compound	symmetry	system	method	remark	result	lab value
NP₄Sc₄Ta	#71	-	MACE-MPA-0 (machine-learned potential)	-	elastic Debye temperature 527.1 K	-
CuIn₃La₃Rh₂	#157	neutral indium-on-lanthanum antisite defect, 27-atom cell, chemical potentials of the pure elements	PET-OMat-S (machine-learned potential)	-	formation energy 1.6 eV	-
Al₃InZr₁₂	#123	neutral aluminum interstitial, 32-atom cell, chemical potentials of the pure elements	PET-OMAD-S (machine-learned potential)	-	formation energy 3.2 eV	-
Cu3Au-type Ir₃Nb(311) surface	-	7.0 Å thick film	r2SCAN	-	work function 4.7 eV	-
Ba5Bi2O2	C2/m	(010) surface, 5.5 Å film	r2SCAN+D3(BJ)-ATM	-	electron affinity 1.9 eV	-
Ir₄Rh₃	#139	-	r2SCAN	-	volume 14 Å³ per atom	-
NiCuAl2	R3m	-	PBEsol	-	formation energy -0.1 eV per atom	-
Au₄Ca₃In₂Zn₂	#164	neutral indium-on-gold antisite defect (8-fold site), 33-atom simulation cell	AM05	-	density of states within about 0.4 eV of the Fermi level 0.473 states/eV per atom	-
C₃Hf₂Ta₂	#160	-	PET-OMAD-S (machine-learned potential)	-	bulk modulus 213 GPa	-
AgAuPdSn(112̄0) surface	#156	6.2 Å thick film	HSE03	-	work function 4.4 eV	-
AsC₂Ti₃	#194	neutral vacancy on the carbon sublattice, 48-atom cell, chemical potentials of the pure elements	PET-MAD-S 1.6 (machine-learned potential)	-	formation energy 2.7 eV	-
B2 RuV(110) surface	#221	10.5 Å thick film	HSE12s	-	calculated band gap 0.0 eV	bulk RuV (CsCl type, Pm-3m): band gap 0 eV (a metal, no gap)
Ru₆TaTi	#123	neutral carbon in an interstitial position, 32-atom simulation cell	HSE06	-	density of states within about 0.4 eV of the Fermi level 0.732 states/eV per atom	-
As₃Ga₈PSb₄	#166	-	PBEsol	-	density of states within about 0.4 eV of the Fermi level 0.430 states/eV per atom; energy of mixing from Ga2PSb and Ga2AsSb in the C2/m structure 3.068 meV/atom	-
K₂PbSSe(010) surface	#11	8.6 Å thick film	HSE06	-	mean distance to the nearest neighbour 2.897 Å; distance between the film's outermost nuclei 7.673 Å; shortest distance between two atoms 2.598 Å	-
CsHS2O7	P-1	P substituting for O (site 7 of 7), 1 in 28	r2SCAN+rVV10	-	calculated gap between filled and empty levels 1.976 eV	-
Fe₂RhZr₃	-	(110)-oriented film, thickness ≈ 9 Å, indexed as {110} in the underlying cubic cell, Co substituted for the outermost Fe	r2SCAN	-	density of states within about 0.2 eV of the Fermi level 0.548 states/eV per atom; spin polarisation near the Fermi level 0.88 %; largest spin moment on one atom 1.560 μB	-
As₃K₄PRb₈	#44	-	MACE-MPA-0 (machine-learned potential)	-	shear modulus (Hill average) 7.28 GPa; Young's modulus (Hill average) 18.68 GPa; highest zone-centre vibration of the computed cell 156.8 cm⁻¹; energy of mixing from Rb2KAs and Rb2KP in the P63/mmc structure 0.473 meV/atom; Poisson's ratio (Hill average) 0.283; longitudinal speed of sound in a polycrystal 2.941 km/s	-
BaCa₄P₄Sr	#12	-	r2SCAN	-	mean distance from Ba to its 6 nearest neighbours 3.368 Å; mean distance from Sr to its 6 nearest neighbours 3.341 Å	-
Si₄TiZr(100) surface	#51	10.8 Å thick film	r2SCAN	-	mean distance to the nearest neighbour 2.494 Å; distance between the film's outermost nuclei 9.512 Å; shortest distance between two atoms 2.348 Å	-
MoNTa	#129	-	r2SCAN	-	density of states within about 0.4 eV of the Fermi level 0.228 states/eV per atom	-
Fe2RuCo5Ni2	Cm	-	PBEsol	-	net magnetic moment 1.3 μB per atom	-
GeLa₂NiO₆	#12	aluminum substituting for germanium, site fraction 1/4	r2SCAN+rVV10	not the ground state	calculated widest gap near the Fermi level 1.693 eV; calculated gap between filled and empty levels 0.000 eV	-
CdCoC2O6	R-3	neutral Cd-on-Co antisite, 40-atom cell, from the pure elements	HSE06	doubtful: it includes the strain energy of another functional's geometry	formation energy 1.2 eV	-
A15 IrMo₃	-	-	SG4	-	density of states within about 0.4 eV of the Fermi level 1.070 states/eV per atom	-
Ca₂InPt₂(010) surface	#15	11.3 Å thick film	r2SCAN	-	work function 3.4 eV	-
P₄Pd₂Sr(100) surface	#139	6.9 Å thick film	HSE06	-	density of states within about 0.2 eV of the Fermi level 0.097 states/eV per atom	-
HgPbSn₂Te₄	#47	-	OFR2	-	density of states within about 0.4 eV of the Fermi level 0.291 states/eV per atom	-
Hf3PtS8	-	neutral S vacancy (site 1 of 4) in a sheet, 36-atom cell, from the pure elements	r2SCAN+SOC	doubtful: it includes the strain energy of another functional's geometry	formation energy 2.0 eV	-
EuGa	C2/m	(001) surface, 10.5 Å film	HSE06	-	net magnetic moment 3.6 μB per atom	-
InSbSn	#156	lead substituting for indium, site fraction 1/9	r2SCAN	doubtful	density of states within about 0.4 eV of the Fermi level 0.475 states/eV per atom	-
MgS₂SeZn₂(100) surface	#44	5.8 Å thick film	PBEsol	-	electron affinity 3.5 eV	-